Computed values

## CsSbO2 [C2/c], (001)-oriented surface, t_film = 4.7 Å
DFT-LDA results
electron affinity: 2.23 eV

## PdAu [P4/nmm], Ga(Pd), 1 out of 16
GGA-PBE results
remark: doubtful
substitution energy: -1.66 eV

## wurtzite aluminum phosphide, V(Al)⁰, supercell size: 48 atoms
r2SCAN+D3(BJ)-ATM results
remark: doubtful
net spin moment of the cell: 3 μB

## half-Heusler VFeSb, v(Fe)⁰, supercell size: 24 atoms
GGA-PBEsol results
net spin moment of the cell: 2 μB
largest spin moment on one atom: 0.734 μB

## ordered MgSn0.5Si0.5N2 [I-4], V(Mg)⁰ (site 1 of 2), supercell size: 32 atoms
GGA-PBE results
net spin moment of the cell: 2 μB
largest spin moment on one atom: 0.460 μB

## ordered GaSb0.5As0.5 [Pmm2], Bi(As) (site 2 of 2), 1 out of 6
GGA-PBE results
substitution energy: 0.76 eV

## SnGe2S3 [P3m1], (11-20)-oriented surface, t_film = 3.8 Å
DFT-LDA results
calculated band gap: 1.05 eV

## ordered Ge0.8Si0.2 [C2/m], (001)-oriented surface, 16.5-Å-thick slab passivated with hydrogen
GGA-PBEsol results
ionization potential: 4.56 eV

## 4H-silver [P6_3/mmc], (0001)-oriented surface, t_film = 4.7 Å
SCC-DFTB (tight binding) results
surface energy: 1.04 J/m²
measured: Ag (Fm-3m): mean surface energy = 1.12 J/m² (polycrystal)

## molybdenum phosphide [P-6m2], (11-20)-oriented surface, t_film = 6.5 Å
GGA-PBEsol results
remark: doubtful: it includes the strain energy of another functional's geometry
surface energy: 2.62 J/m²

## aluminum antimonide, (110)-oriented surface, t_film = 17.5 Å
GGA-PBEsol results
electron affinity: 4.27 eV
measured: electron affinity = 3.6 eV (single crystal, (110) face, 300 K)

## low quartz (silica)
GW (G₀W₀@PBEsol) results
calculated band gap: 8.83 eV
measured: band gap = 9.0 eV (quartz, approximate)

## strontium titanate [Cm], substitutional vanadium impurity at the Ti site, 25% V-doped, under +0.75% (11-20) epitaxial strain
GGA-PBE results
lattice constant a: 5.636 Å
lattice constant b: 5.522 Å
lattice constant c: 3.981 Å
mean distance from the doped site to its 6 nearest neighbours: 1.963 Å
change in volume per atom: -0.678 %

## zirconium silicon sulfide [P4/nmm], Ga(Si), 12.5% Ga substitution
r²SCAN results
lattice constant a: 3.562 Å
lattice constant c: 8.122 Å
mean distance from the doped site to its 8 nearest neighbours: 2.686 Å
change in volume per atom: 0.495 %

## copper, (001)-oriented surface, t_film = 14.3 Å
BLYP results
density of states within about 0.2 eV of the Fermi level: 0.303 states/eV per atom

## MnCo4Ni3 [P-4m2]
r²SCAN results
density of states within about 0.4 eV of the Fermi level: 0.815 states/eV per atom
spin polarisation near the Fermi level: -60.12 %
largest spin moment on one atom: 3.295 μB

## Ni2Al5 [P6_3/mmc], Pt(Ni) (9-fold site), 1 out of 8
r²SCAN results
substitution energy: -0.75 eV

## ordered Zr0.5Ti0.5Si [Pmn2_1], V(Ti)⁰, 32-atom supercell, referenced to the pure elements
PET-OMAD-S (machine-learned potential) results
defect formation energy: 3.18 eV

## triclinic copper metavanadate, (100)-oriented surface, t_film = 10.0 Å
r2SCAN+D3(BJ) results
remark: doubtful
largest spin moment on one atom: 0.633 μB

## magnesium sulfide [P6_3mc], (10-10)-oriented surface, t_film = 3.5 Å
GGA-PBEsol results
electron affinity: 2.65 eV

## ordered Sn0.5Ge1.5SiN4 [Pm], Al(Ge) (site 2 of 3), 1 out of 6
r²SCAN results
calculated widest gap near the Fermi level: 2.562 eV
calculated gap between filled and empty levels: 0.000 eV

## CoPdSi2 [P2_1/m], (010)-oriented surface, t_film = 8.2 Å
GGA-PBE results
mean distance to the nearest neighbour: 2.273 Å
distance between the film's outermost nuclei: 6.413 Å
shortest distance between two atoms: 2.186 Å

## GaAl3B2AsP5 [Cm]
r2SCAN+rVV10 results
mean electron mass: 0.31 electron masses

## AlIn2Ga3N6 [C2/m]
r2SCAN+D3(BJ) results
highest zone-centre vibration of the computed cell: 672.1 cm⁻¹